HISS run on O vacancy with Mg in place of Hf beside it near the interface of monoclinic HfO2(001) on amorphous SiO2, d = 0.7 Å from interface 1 into m-HfO2 (remark: one site in one model; the same calculation in HSE06 missed its lab check) finished: trap level Et(0/-1) above EV of monoclinic HfO2 = 5.81 eV